{"compound": "Pd3Ag2", "space_group": "P4/mmm", "system": "+2% (001) biaxial strain", "method": "AM05", "remark": "doubtful", "electronic DOS in a window of about ±0.2 eV centered on the Fermi energy [states/eV per atom]": 0.895}
{"compound": "PtCd8", "space_group": "I4/mmm", "method": "DFT-r2SCAN", "electronic DOS in a window of about ±0.2 eV centered on the Fermi energy [states/eV per atom]": 0.328}
{"compound": "Hf5CoZn4", "space_group": "P4/mmm", "method": "PET-OMat-S (machine-learned potential)", "K_0 [GPa]": 121}
{"compound": "Li3Y3Pd2PtSi3", "space_group": "Imm2", "method": "DFT-HSE06", "computed band gap E_g [eV]": 0.87}
{"compound": "Co3Au3Sn2", "space_group": "Pm", "system": "+2% strain applied along the [010] axis", "method": "DFT-PBEsol", "unit-cell parameter a [Å]": 5.240, "unit cell dimension b [Å]": 4.341, "unit-cell edge length c [Å]": 5.482, "ρ_calc [g cm⁻³]": 13.39, "mean nearest-neighbor separation [Å]": 2.622, "shortest bond length from Co to its first coordination sphere [Å]": 2.573}
{"compound": "K2CdSiTe4", "space_group": "Fmm2", "system": "+2.25% (010) biaxial strain", "method": "DFT-PBEsol", "volume [A^3/atom]": 32.6}
{"compound": "CoAu2CuIn2", "space_group": "P3m1", "method": "OFR2", "remark": "doubtful: it includes the strain energy of another functional's geometry", "formation energy [eV per atom]": 0.08}
{"compound": "YTlSeTe", "space_group": "P-6m2", "method": "DFT-r2SCAN", "Θ_D (elastic) [K]": 188.2}
{"compound": "CuV2O6", "space_group": "Amm2", "method": "DFT-PBEsol", "remark": "doubtful", "electron effective mass m* [m_e]": 4.85}
{"compound": "NiO", "space_group": "R-3m", "system": "+0.75% strain applied along the [1-100] axis", "method": "DFT-PBEsol", "average strain perpendicular to the loading direction [%]": -0.283}
{"compound": "VCrMnGe", "space_group": "F-43m", "method": "r2SCAN-L", "remark": "doubtful", "computed band gap E_g [eV]": 0.00}
{"compound": "CO2", "space_group": "Pbcn", "system": "at p = 4.5 GPa", "method": "DFT (LDA)", "wavenumber of the lowest-lying optical phonon at the Brillouin zone centre (negative if imaginary) [1/cm]": -38.07}
{"compound": "Hf2ZrGe2", "space_group": "P4/mbm", "method": "DFT-r2SCAN", "c33 [GPa]": 206.2, "c44 [GPa]": 102.3, "Voigt-Reuss-Hill Poisson ratio ν_VRH": 0.231, "longitudinal sound speed in the polycrystalline material [km/s]": 4.974, "transverse sound velocity v_t of the polycrystalline aggregate [km/s]": 2.941, "Θ_D (elastic) [K]": 363.6}
{"compound": "Pb3Sn3S4Se2", "space_group": "C2/m", "method": "mBEEF", "remark": "doubtful: it includes the strain energy of another functional's geometry", "formation energy [eV per atom]": -0.41}
{"compound": "RuCo2Ni", "space_group": "Cm", "system": "+0.75% shear strain between [100] and [010]", "method": "DFT-PBEsol", "magnetic moment per atom [μ_B/atom]": 0.73}
{"compound": "CuAlF6", "space_group": "P-3", "system": "-0.8% biaxial strain in the (0001) plane", "method": "DFT-HSE06", "remark": "doubtful", "magnetic moment per atom [μ_B/atom]": 0.08}
{"compound": "Ba2SnO2S2", "space_group": "P21/m", "method": "SevenNet-0 (machine-learned potential)", "formation energy [eV per atom]": -1.86}
{"compound": "BaNa2GeSSe3", "space_group": "Cm", "system": "-1% (001) biaxial strain", "method": "DFT-HSE06", "volume [A^3/atom]": 27.3}
{"compound": "Ti2Ir6B", "space_group": "Fm-3m", "method": "PET-OMat-S (machine-learned potential)", "longitudinal sound speed in the polycrystalline material [km/s]": 5.286, "transverse sound velocity v_t of the polycrystalline aggregate [km/s]": 2.925, "Θ_D (elastic) [K]": 402.9}
{"compound": "Mn3Co4", "space_group": "I4mm", "method": "MS1", "electronic DOS in a window of about ±0.2 eV centered on the Fermi energy [states/eV per atom]": 0.607, "electron spin polarization in an energy window around E_F [%]": -11.41, "highest spin magnetic moment among all atomic sites [μB]": 3.776}
{"compound": "C10H12P2O4", "space_group": "P-1", "method": "HSE06+D3", "remark": "doubtful", "directionally averaged hole effective mass (harmonic mean) [m_e]": 2.538}
{"compound": "Hf2Zr3N4", "space_group": "P-3m1", "system": "-1.5% (0001) biaxial strain", "method": "SevenNet-l3i5 (machine-learned potential)", "energy relative to the unstrained structure [meV/atom]": 7.607, "average in-plane stress (tensile positive) [GPa]": -6.127}
{"compound": "MgCd3Ti4Bi4", "space_group": "Amm2", "method": "r2SCAN-L", "remark": "doubtful", "electronic DOS in a window of about ±0.4 eV centered on the Fermi energy [states/eV per atom]": 0.620}
{"compound": "CrCoPt2", "space_group": "P4/mmm", "system": "+1.5% (001) biaxial strain", "method": "DFT-PBEsol", "remark": "doubtful", "strain perpendicular to the (001) plane [%]": -1.339}